Calculated properties

formula & space group & case & observed & method & remark & surface energy γ [J/m²] \\
\hline
TaCr₂ (10-10) surface & P6₃/mmc, No. 194 & 12.6 Å slab & - & DFT-PBEsol & doubtful & 3.53 \\
ordered RbCl₀.₅Br₀.₅ (110) surface & P4/mmm, No. 123 & 14.5 Å slab & - & PET-MAD-S 1.6 (machine-learned potential) & - & 0.20 \\
thenardite-type silver sulphate (010) surface & - & 5.7 Å slab & - & DFT (LDA) & doubtful: it includes the strain energy of another functional's geometry & 0.60 \\
NbRh & P4/mmm & (110) surface, 10.0 Å film & - & DFT-PBEsol & - & 2.74 \\
L10 NiFe (110) surface & - & 8.8 Å slab & - & DFT-PBEsol & - & 2.74 \\
cristobalite-like germanium diselenide (110) surface & I-42d, No. 122 & 14.3 Å slab & - & DFT (LDA) & doubtful: it includes the strain energy of another functional's geometry & 0.62 \\
YAlInN₃ (11-20) surface & P3m1, No. 156 & 8.1 Å slab & - & PET-OMAD-S (machine-learned potential) & - & 1.76 \\
NbAl (11-20) surface & P-6m2, No. 187 & 8.8 Å slab & - & DFT-PBEsol & doubtful: it includes the strain energy of another functional's geometry & 2.01 \\
4H-zinc(II) selenide (10-10) surface & - & 6.9 Å slab & ZnSe (F-43m): surface energy 0.6 J/m² ((110) face, fracture energy, fracture experiments) & DFT (LDA) & doubtful: it includes the strain energy of another functional's geometry & 0.63 \\
ordered Cd₀.₅Zn₀.₅S (11-20) surface & R3m, No. 160 & 5.9 Å slab & - & PET-OMAD-S (machine-learned potential) & - & 0.45 \\
AgAuIn₂O₄ (11-20) surface & P-6m2, No. 187 & 6.6 Å slab & - & PBE+D3 & doubtful: it includes the strain energy of another functional's geometry & 1.25 \\
PtAuSn8 & C222 & (100) surface, 12.9 Å film & - & DFT (r2SCAN) & doubtful: it includes the strain energy of another functional's geometry & 0.56 \\
AlBN₂ (11-20) surface & P3m1, No. 156 & 8.6 Å slab & - & DFT-PBEsol & - & 1.11 \\
ordered PbTe₀.₅S₀.₅ (110) surface & P4/mmm, No. 123 & 9.4 Å slab & - & DFT (r2SCAN) & doubtful: it includes the strain energy of another functional's geometry & 0.20 \\
SrPd₂As₂ (100) surface & P4/nmm, No. 129 & 4.4 Å slab & - & DFT-PBEsol & - & 0.84 \\
B1 lithium chloride (110) surface & - & 9.0 Å slab & - & PBE+D3(BJ) & doubtful: it includes the strain energy of another functional's geometry & 0.54 \\
CoNiSi₂ (010) surface & Pmn2₁, No. 31 & 15.6 Å slab & - & DFT (r2SCAN) & doubtful: it includes the strain energy of another functional's geometry & 2.83 \\
ordered Ga₀.₂Al₀.₈Sb (11-20) surface & R3m, No. 160 & 6.5 Å slab & - & DFT (LDA) & doubtful: it includes the strain energy of another functional's geometry & 0.75 \\
zirconium mononitride (ZrN) & P6₃/mmc, No. 194 & (10-10) facet, 5.5 Å slab & - & PET-OMat-S (machine-learned potential) & - & 1.52 \\
B1 sodium iodide (110) surface & - & 11.3 Å slab & - & DFT-PBE & doubtful: it includes the strain energy of another functional's geometry & 0.19 \\
tantala (Ta₂O₅) & Cmmm, No. 65 & (110) facet, 11.1 Å slab & - & DFT-PBE & doubtful: it includes the strain energy of another functional's geometry & 0.54 \\
ordered PtGe₀.₅Si₀.₅ (010) surface & Pmc2₁, No. 26 & 18.3 Å slab & - & PET-OMat-S (machine-learned potential) & - & 1.50 \\
SrHf₅ (110) surface & P2/m, No. 10 & 8.3 Å slab & - & PET-OMat-S (machine-learned potential) & - & 1.04 \\
IrAl3 & P63/mmc & (11-20) surface, 8.6 Å film & - & DFT (LDA) & - & 1.62 \\
WC-type tungsten mononitride (11-20) surface & - & 7.1 Å slab & - & DFT-PBE & doubtful: it includes the strain energy of another functional's geometry & 2.08 \\
Mo₆C₅ (110) surface & C2/m, No. 12 & 4.4 Å slab & - & MACE-MPA-0 (machine-learned potential) & - & 2.32 \\
Cd2MnS3 & Imm2 & (010) surface, 18.1 Å film & - & DFT-PBEsol & - & 0.43 \\
NaSnS₂ (11-20) surface & R-3m, No. 166 & 3.8 Å slab & - & DFT-PBE & doubtful: it includes the strain energy of another functional's geometry & 0.34 \\
vanadium dioxide(R) & - & (001) facet, 7.0 Å slab & - & PET-OMat-S (machine-learned potential) & - & 1.52 \\
In2GaAl2As5 & R3m & (11-20) surface, 4.1 Å film & - & PBE+D3(BJ) & doubtful: it includes the strain energy of another functional's geometry & 0.67 \\
In₂NAs (100) surface & Pmn2₁, No. 31 & 7.8 Å slab & - & DFT (r2SCAN) & - & 0.42 \\
InGaBi2 & P-4m2 & (001) surface, 9.5 Å film & - & PBE+D4 & doubtful: it includes the strain energy of another functional's geometry & 0.48 \\